Computed values

Formula; Symmetry; Functional; Lowest q = 0 optical phonon frequency ν_opt (minus sign if imaginary) [cm-1]
SnCsH; Ama2; GGA-PBEsol; 39.75